Calculated properties

Calculations on a surface W atom (bonded to 10 W, and to Al of the adsorbate; level with the adsorbate-free surface's top heavy atom; one of 4 alike) beside the adsorbed product of the step AlMe2* → AlMe* + Me* (earlier: AlMe3 monomer dissociates at its bond to Me) on bare W(110) (coverage 0.88 per nm²) with r²SCAN ΔSCF on r²SCAN+rVV10 geometries (remark: its lab check passed, but had no case like this; the product may have lower forms) yield an EB(W 4f7/2) (EF = 0, calibrated to one experimental line) of 30.93 eV, a tungsten 4f7/2 core-electron binding energy shift (ΔCEBE) from the same level in the substrate of -0.46 eV, a W 4f7/2 initial-state shift vs. the substrate line of -0.34 eV and a final-state contribution to the W 4f7/2 core-level shift relative to the substrate peak of -0.12 eV.